DFT results

Crystal & Space group & Functional & Bulk modulus [GPa] \\
\hline
Fe-Ga compound Fe3Ga2 & R-3m, No. 166 & MACE-MPA-0 (machine-learned potential) & 114 \\